Calculated properties

When the (11-20) surface of ZnNbF6 (R-3) (d_slab = 10.5 Å) is calculated with r2SCAN+rVV10, the ionization energy is 4.14 eV.

We ran r2SCAN+rVV10 on the (11-20) surface of Sc2CS (P63/mmc) (5.1 Å film) and found that its ionization energy is 4.05 eV.